Simulation summary

Compound & Space group & Method & Result \\
\hline
Bi2SnS4 & R-3m & r2SCAN+rVV10 & dNN(Bi–S) 2.72 Å; dNN(Sn–S) 2.88 Å \\
Ca19In8N7 & Fm-3m, No. 225 & r²SCAN & dNN(Ca–N) 2.34 Å; shortest In–In distance 3.10 Å \\